{"formula": "amorphous TiO2 with 4.1 OH per nm²", "case": "reaction O-H* + Ru(tmm)(CO)3 → O-Ru(CO)3(tmm·H)* (Ru(tmm)(CO)3 = tricarbonyl(trimethylenemethane)ruthenium) at a full inhibitor layer of acetylacetone (enol) (bound by Hacac + OH* → C5H7O2* + H2O; 2.0 per nm²), 1.46 nm² cell, gas at 10 Pa", "xc": "transition-state theory on HSE06-D3(BJ)//r²SCAN+rVV10", "remark": "not checked against measurements; from a constrained structure, not a true saddle; one patch of a glass that a learned potential made; with estimated vibrations", "Arrhenius activation energy for reaction from the adsorbed state (250 °C) [eV]": 1.49, "log10 of the rate constant from the adsorbed state in s⁻¹ at 250 °C": -1.6, "log kb (base 10, backward reaction, s⁻¹) at 250 °C": 5.0, "log10 of the forward rate per site in s⁻¹ at 250 °C, ignoring the reverse reaction": -7.1}
{"formula": "hydroxylated monoclinic ZrO2(-111), with 4.5 bridging OH per nm², carrying the product of O-H* + RuCp2 → O-Ru(C5H5)* + CpH", "case": "reaction Ru(C5H5)* + H2 → RuH(C5H5)* + H* (with that H on an atom that held the fragment), at a gas pressure of 10 Pa, in a 1.33 nm² simulation cell", "xc": "transition-state theory on r²SCAN+rVV10", "remark": "not checked against measurements; a lower path may exist; the precursor's own reaction is doubtful", "Arrhenius activation energy for reaction from the adsorbed state (250 °C) [eV]": 0.85, "log₁₀ of the Arrhenius prefactor for the surface reaction starting from the adsorbed state, in s⁻¹, at 250 °C": 11.2, "log10 of the rate constant from the adsorbed state in s⁻¹ at 250 °C": 3.0, "log kb (base 10, backward reaction, s⁻¹) at 250 °C": 1.0, "log10 of the forward rate per site in s⁻¹ at 250 °C, ignoring the reverse reaction": -5.5}
{"formula": "a-Si3N4 with an areal density of 4.3 per nm² for NH2 and 4.3 per nm² for NH", "case": "reaction N-H* + HfCp(NMe2)3 → N-Hf(C5H5)(NMe2)2* + HNMe2 (HfCp(NMe2)3 = (cyclopentadienyl)tris(dimethylamido)hafnium) at a full inhibitor layer of acetic acid (bound by AcOH + NH2* → C2H3O2* + NH3; 4.3 per nm²), less one molecule per cell,, at a gas pressure of 10 Pa, in a 1.16 nm² simulation cell", "xc": "transition-state theory on HSE06-D3(BJ)//r²SCAN+rVV10", "remark": "not checked against measurements; its edge-sharing tetrahedra may be unusually reactive; one patch of a glass that a learned potential made; the slab has a lower form; with estimated vibrations", "Arrhenius activation energy for reaction from the adsorbed state (250 °C) [eV]": 1.48, "log10 of the rate constant from the adsorbed state in s⁻¹ at 250 °C": -3.9, "log kb (base 10, backward reaction, s⁻¹) at 250 °C": 7.4, "log10 of the reactive sticking probability at 250 °C": -15.2}
{"formula": "clean (100) surface of TiN", "case": "reaction Hf(NMe2)4 → C8H23HfN4* + H* (by C-H scission, on the surface's metal atoms; Hf(NMe2)4 = tetrakis(dimethylamido)hafnium) at a full inhibitor layer of butanal (bound by butanal → C4H7O* + ½ H2; 5.6 per nm²), less one molecule per cell,, at a gas pressure of 10 Pa, in a 1.78 nm² simulation cell", "xc": "transition-state theory on r²SCAN+rVV10", "remark": "not checked against measurements; a higher saddle may lie on the way; an unconfirmed saddle; with estimated vibrations", "Arrhenius activation energy for reaction from the adsorbed state (250 °C) [eV]": 2.26, "log₁₀ of the Arrhenius prefactor for the surface reaction starting from the adsorbed state, in s⁻¹, at 250 °C": 7.8, "log10 of the rate constant from the adsorbed state in s⁻¹ at 250 °C": -13.9, "log kb (base 10, backward reaction, s⁻¹) at 250 °C": 12.3, "log10 of the reactive sticking probability at 250 °C": -26.1}
{"formula": "a-SiO2 slab with 4.1 surface OH per nm²", "case": "reaction O-[C3H9Si]* + MoOCl4 → O-MoCl4(O[C3H9Si])* at a full inhibitor layer of (dimethylamino)trimethylsilane (bound by SiMe3(NMe2) + H* → SiC3H9* + C2H7N; 2.8 per nm²), at a gas pressure of 10 Pa, in a 1.45 nm² simulation cell", "xc": "transition-state theory on r²SCAN+rVV10", "remark": "not checked against measurements; one patch of a glass that a learned potential made; the slab has a lower form; with estimated vibrations", "Arrhenius activation energy for reaction from the adsorbed state (400 °C) [eV]": 1.80, "log₁₀ of the Arrhenius prefactor for the surface reaction starting from the adsorbed state, in s⁻¹, at 400 °C": 11.7, "log10 of the rate constant from the adsorbed state in s⁻¹ at 400 °C": -1.8, "log kb (base 10, backward reaction, s⁻¹) at 400 °C": 1.7, "log10 of the forward rate per site in s⁻¹ at 400 °C, ignoring the reverse reaction": -11.7}
{"formula": "bare W(110) slab", "case": "reaction MoCp2H2 → C10H11Mo* + H* (by C-H scission; MoCp2H2 = bis(cyclopentadienyl)dihydridomolybdenum) at a full inhibitor layer of acetic acid (bound by AcOH → C2H3O2* + ½ H2; 7.4 per nm²), less one molecule per cell,, at a gas pressure of 10 Pa, in a 1.48 nm² simulation cell", "xc": "transition-state theory on r²SCAN+rVV10", "remark": "not checked against measurements; a higher saddle may lie on the way; with estimated vibrations", "Arrhenius activation energy for reaction from the adsorbed state (250 °C) [eV]": 3.16, "log₁₀ of the Arrhenius prefactor for the surface reaction starting from the adsorbed state, in s⁻¹, at 250 °C": 12.2, "log10 of the rate constant from the adsorbed state in s⁻¹ at 250 °C": -18.2, "log10 of the reactive sticking probability at 250 °C": -32.1}
{"formula": "Si0.5Ge0.5(100), with OH on each dimer's Si and H on its Ge, on alternate sides of the row", "case": "reaction aniline → NHPh* + H* (by N-H scission, opening one of the surface's Si-Ge bonds), at a gas pressure of 10 Pa, in a 1.22 nm² simulation cell", "xc": "transition-state theory on rev-vdW-DF2//r²SCAN+rVV10", "remark": "this method missed its lab check on sticking probabilities; a higher saddle may lie on the way; one random arrangement of the alloy", "Arrhenius activation energy for reaction from the adsorbed state (250 °C) [eV]": 0.92, "log10 of the rate constant from the adsorbed state in s⁻¹ at 250 °C": 3.2, "log kb (base 10, backward reaction, s⁻¹) at 250 °C": 2.7, "log10 of the forward rate per site in s⁻¹ at 250 °C, ignoring the reverse reaction": -4.1}
{"formula": "bare Cu(111) slab", "case": "reaction Ru(EtCp)2 → C14H17Ru* + H* (by C-H scission; Ru(EtCp)2 = bis(ethylcyclopentadienyl)ruthenium) at a full inhibitor layer of ethanol (bound by EtOH → C2H5O* + ½ H2; 4.7 per nm²), at a gas pressure of 10 Pa, in a 1.48 nm² simulation cell", "xc": "transition-state theory on r²SCAN+rVV10", "remark": "not checked against measurements; an unconfirmed saddle; the inhibitors move aside, over an unknown barrier; with estimated vibrations", "Arrhenius activation energy for reaction from the adsorbed state (250 °C) [eV]": 1.41, "log₁₀ of the Arrhenius prefactor for the surface reaction starting from the adsorbed state, in s⁻¹, at 250 °C": 13.9, "log10 of the rate constant from the adsorbed state in s⁻¹ at 250 °C": 0.3, "log kb (base 10, backward reaction, s⁻¹) at 250 °C": 5.6, "log10 of the reactive sticking probability at 250 °C": -13.5}
{"formula": "amorphous Al2O3 with 7.2 OH per nm²", "case": "reaction O-[C4H12NSi]* + WCl5 → O-WCl4* + [C4H12NSi]Cl at a full inhibitor layer of bis(dimethylamino)dimethylsilane (bound by SiMe2(NMe2)2 + H* → SiC4H12N* + C2H7N; 1.8 per nm²), 1.11 nm² cell, gas at 10 Pa", "xc": "transition-state theory on rev-vdW-DF2//r²SCAN+rVV10", "remark": "not checked against measurements; from a constrained structure, not a true saddle; one patch of a glass that a learned potential made; the slab has a lower form; the true top may be higher; with estimated vibrations", "Arrhenius activation energy for reaction from the adsorbed state (400 °C) [eV]": 0.48, "log10 of the rate constant from the adsorbed state in s⁻¹ at 400 °C": 9.6, "log kb (base 10, backward reaction, s⁻¹) at 400 °C": 7.8, "log10 of the reactive sticking probability at 400 °C": -3.8}
{"formula": "amorphous HfO2 with 6.7 OH per nm²", "case": "reaction Hf(NMe2)4 → HfC8H24N4(H)* (in which the surface's O-H bond parts, with what it took from the surface in brackets; Hf(NMe2)4 = tetrakis(dimethylamido)hafnium) at a full inhibitor layer of hexamethyldisilazane (bound by SiMe3(NHSiMe3) + H* → SiC3H9* + SiC3H11N; 2.5 per nm²), 1.19 nm² cell, gas at 10 Pa", "xc": "transition-state theory on ωB97M-V//r²SCAN+rVV10", "remark": "not checked against measurements; one patch of a glass that a learned potential made; with estimated vibrations", "Arrhenius activation energy for reaction from the adsorbed state (250 °C) [eV]": 0.34, "log10 of the rate constant from the adsorbed state in s⁻¹ at 250 °C": 7.6, "log10 of the forward rate per site in s⁻¹ at 250 °C, ignoring the reverse reaction": -0.6}
{"formula": "(0001) surface of cobalt with all fcc hollow sites occupied by hydrogen atoms", "case": "reaction aniline → NHPh* + H* (by N-H scission), at a gas pressure of 10 Pa, in a 0.84 nm² simulation cell", "xc": "transition-state theory on rev-vdW-DF2//r²SCAN+rVV10", "remark": "this method missed its lab check on sticking probabilities", "Arrhenius activation energy for reaction from the adsorbed state (250 °C) [eV]": 1.88, "log10 of the rate constant from the adsorbed state in s⁻¹ at 250 °C": -5.7, "log kb (base 10, backward reaction, s⁻¹) at 250 °C": 12.1, "log10 of the reactive sticking probability at 250 °C": -17.4}
{"formula": "bare Ru(0001) slab", "case": "reaction HfCp2Cl2 → Hf(C5H5)2Cl* + Cl* (HfCp2Cl2 = dichlorobis(cyclopentadienyl)hafnium) at a full inhibitor layer of butanethiol (bound by BuSH → C4H9S* + ½ H2; 5.7 per nm²), at a gas pressure of 10 Pa, in a 1.57 nm² simulation cell", "xc": "transition-state theory on r²SCAN+rVV10", "remark": "not checked against measurements; a surface atom is drawn up, over an unknown barrier; from a constrained structure, not a true saddle; the inhibitors move aside, over an unknown barrier; with estimated vibrations", "Arrhenius activation energy for reaction from the adsorbed state (250 °C) [eV]": 5.75, "log₁₀ of the Arrhenius prefactor for the surface reaction starting from the adsorbed state, in s⁻¹, at 250 °C": 11.6, "log10 of the rate constant from the adsorbed state in s⁻¹ at 250 °C": -43.8, "log10 of the reactive sticking probability at 250 °C": -57.1}
{"formula": "bare Mo(110) slab", "case": "reaction Si(OH)(OtBu)3 → Si(OH)(OtBu)2* + OtBu* (Si(OH)(OtBu)3 = tris(tert-butoxy)(hydroxy)silane), at a gas pressure of 10 Pa, in a 1.12 nm² simulation cell", "xc": "transition-state theory on optB88-vdW//r²SCAN+rVV10", "remark": "r2SCAN+rVV10 missed its lab check on sticking probabilities; crowded by its periodic images; the adsorbed molecule has a nearly broken bond; with estimated vibrations", "Arrhenius activation energy for reaction from the adsorbed state (250 °C) [eV]": 0.17, "log10 of the rate constant from the adsorbed state in s⁻¹ at 250 °C": 11.0}
{"formula": "Si(100)-(2×1), with one Cl on each dimer atom", "case": "reaction Cl* + GeH4 → H* + GeH3Cl, 1.18 nm² cell, gas at 10 Pa", "xc": "transition-state theory on rev-vdW-DF2//r²SCAN+rVV10", "remark": "this method missed its lab check on sticking probabilities", "Arrhenius activation energy for reaction from the adsorbed state (250 °C) [eV]": 1.51, "log10 of the rate constant from the adsorbed state in s⁻¹ at 250 °C": -3.6, "log kb (base 10, backward reaction, s⁻¹) at 250 °C": 2.4, "log10 of the reactive sticking probability at 250 °C": -16.6}